DFT results

- Sc2O3 in R-3c, -2% uniaxial strain along [1-100]: PBEsol lowest zone-centre optic mode frequency (negative when imaginary) 203.9 1/cm
- HfS8Zr3 in #166: MACE-MPA-0 (machine-learned potential) lowest zone-centre optic mode frequency (negative when imaginary) 39.65 1/cm
- 2H-GaSb, +0.5% biaxial strain in the (0001) plane: PBEsol lowest zone-centre optic mode frequency (negative when imaginary) 37.95 1/cm
- ClI2K3 in #164, +1.2% biaxial strain in the (11-20) plane: r2SCAN lowest zone-centre optic mode frequency (negative when imaginary) 42.76 1/cm, average ε∞ 2.591, directionally averaged long-wavelength refractive index 1.610
- Ge3Si in #187, +1.5% uniaxial strain along [0001]: LDA lowest zone-centre optic mode frequency (negative when imaginary) 52.14 1/cm
- L12 Ni3Pt: PBE lowest zone-centre optic mode frequency (negative when imaginary) 149.6 1/cm
- Al2CuLi in #225: LDA lowest zone-centre optic mode frequency (negative when imaginary) 198.1 1/cm
- BClN2Ti in #119, on the lattice of BZrN2Cl: PBEsol lowest zone-centre optic mode frequency (negative when imaginary) -120.9 1/cm
- Hg3MgS3Se in #6: PET-MAD-S 1.6 (machine-learned potential) lowest zone-centre optic mode frequency (negative when imaginary) 17.59 1/cm
- GaInP2 in #156: PET-OMat-S (machine-learned potential) lowest zone-centre optic mode frequency (negative when imaginary) 59.93 1/cm
- Ge3Sn in #156, +1.5% shear strain between [1-100] and [11-20]: PBEsol lowest zone-centre optic mode frequency (negative when imaginary) 36.27 1/cm
- GeSiSn2 in #25: LDA lowest zone-centre optic mode frequency (negative when imaginary) 50.23 1/cm
- δ1-MoN, +1.6% biaxial strain in the (0001) plane: PET-MAD-S 1.6 (machine-learned potential) lowest zone-centre optic mode frequency (negative when imaginary) 309.3 1/cm
- C2Cr2NbTi in #99: SevenNet-0 (machine-learned potential) lowest zone-centre optic mode frequency (negative when imaginary) 123.8 1/cm
- In2B2P3Sb in Cmm2: PET-OMAD-S (machine-learned potential) lowest zone-centre optic mode frequency (negative when imaginary) 36.57 1/cm
- MgNa2Sn in #194: PBEsol lowest zone-centre optic mode frequency (negative when imaginary) 48.01 1/cm